Calculated properties

| Crystal | System | Theory | Remark | Result |
|---|---|---|---|---|
| Si$_{0.8}$Sc$_{0.2}$O$_{1.9}$–silicon interface | - | r²SCAN | a learned potential made the glass; this method failed its lab check | density of the insulating layer 2.397 g/cm^3; optical dielectric constant of the insulator 2.375 |
| interface between IrGe and SiGe(100) | - | r²SCAN | - | interface energy 0.75 J/m² |
| In on GaAs(110) | - | r²SCAN | - | interface energy 0.25 J/m² |
| substitutional P on the Si site at the C54-TiSi$_{2}$(311)/Si(111) interface | 1.3×10¹⁴/cm² | HSE | an idealized interface; the same calculation in r2SCAN failed its lab check | Schottky barrier height for electrons 0.36 eV; p-type Schottky barrier height 0.79 eV |
| largely disordered AlY on amorphous ZrO2 | - | r2SCAN with HSE06 band edges | a learned potential made the glass; doubtful | φ$_{Bp}$ 4.297 eV |
| interface between V$_{3}$B$_{2}$ and beryllium telluride (110) | - | r2SCAN with HSE06 band edges | this method failed its lab check | φ$_{Bn}$ 1.24 eV; φ$_{Bp}$ 1.17 eV |
| Al0.6875Ga0.3125P/GaAs0.1875P0.8125 on GaAs0.1875P0.8125(001) | - | HSE06 with spin–orbit coupling | - | conduction-band edge of GaAs$_{0.1875}$P$_{0.8125}$ above that of Al$_{0.6875}$Ga$_{0.3125}$P 0.446 eV; valence-band edge of Al$_{0.6875}$Ga$_{0.3125}$P above that of GaAs$_{0.1875}$P$_{0.8125}$ -0.523 eV; calculated energy gap of Al$_{0.6875}$Ga$_{0.3125}$P 2.198 eV; calculated energy gap of GaAs$_{0.1875}$P$_{0.8125}$ 2.120 eV |
| I-42d silver aluminum selenide (101) grown on I-42d silver gallium selenide (101) | - | r2SCAN+rVV10 | not checked against measurements | valence-band edge of AgAlSe$_{2}$ above that of AgGaSe$_{2}$ -0.29 eV; conduction-band edge of AgAlSe$_{2}$ above that of AgGaSe$_{2}$ 0.67 eV |
| Zr$_{0.3}$Ti$_{0.7}$O$_{2}$–gallium nitride interface | - | r2SCAN with hybrid band edges | a learned potential made the glass; this method failed a lab check: barrier for electrons | conduction-band edge of Zr0.3Ti0.7O2 above that of GaN 0.655 eV |
| Fm-3m zirconia(110) (distorted by relaxation) on a Fm-3m silver(110) substrate | - | r2SCAN+rVV10 | it rests on a soft mode; an idealized interface; this method failed its lab check | relaxed-ion inverse interface capacitance 0.5 m²/F; additional equivalent oxide thickness (EOT) including ionic relaxation 0.2 Å |
| I41md NbAs(103) on R-3m KNdS2(10-14) | - | r2SCAN+rVV10 with HSE06 band edges | this method failed a lab check: a barrier's change between two metals on one substrate; 4f levels left out | φ$_{Bn}$ 1.04 eV; φ$_{Bp}$ 2.03 eV |
| interface between Zr$_{5}$Si$_{3}$ and silicon(100), with P segregated at the interface | - | r²SCAN | - | interface energy 0.70 J/m² |